Simulation summary

compound, symmetry, theory, remark, result
PdHf5, "P4/mmm, no. 123", r2SCAN-L, -, atomic volume 20.9 A^3/atom
Ga2InAg3Te6, "C2, no. 5", r2SCAN+D3(BJ)-ATM, -, formation energy referenced to the P-4m2 phases of AgGaTe2 and AgInTe2 -1.497 meV per atom
TaTi2Ge, "Fm-3m, no. 225", DFT-PBEsol, -, formation energy -0.31 eV per atom
Hf3Sr2BaO9, "P4/mmm, no. 123", MACE-MPA-0+D3(BJ) (machine-learned potential), without LO-TO splitting, highest optical phonon frequency at Γ 823 cm⁻¹
Sn4Ag, "Ccce, no. 68", hybrid DFT (HSE06), -, computed band-gap energy 0.00 eV
OsSc2Mg3, "P4/mmm, no. 123", SevenNet-0 (machine-learned potential), -, lowest optical-branch frequency at the BZ center (negative for an imaginary mode) 82.08 cm⁻¹
GaNb2C, "R3m, no. 160", DFT (r2SCAN), without LO-TO splitting, highest optical phonon frequency at Γ 628 cm⁻¹
Mg2AsI, "R3m, no. 160", DFT-PBEsol, -, conduction-band effective mass 0.35 m0